{"compound": "Ga3 Ge2 Pt1 Sr3", "space_group": "#189", "method": "r²SCAN", "GH [GPa]": 31.22, "E_Hill [GPa]": 79.32, "elastic constant C11 [GPa]": 77.74, "elastic constant C12 [GPa]": 42.71, "elastic constant C13 [GPa]": 40.07, "elastic constant C33 [GPa]": 127.0}